Computed values

[r²SCAN+rVV10] a-SiO2 with a surface OH coverage of 4.1 per nm², MoO2Cl2 adsorbed on a full inhibitor layer of pyridine (bound by pyridine → pyridine*; 2.1 per nm²), less one molecule per cell,, 1.45 nm² surface unit cell (remark: not checked against measurements; one patch of a glass that a learned potential made; the slab has a lower form): molecular ΔE_ads (negative for binding) = -1.10 eV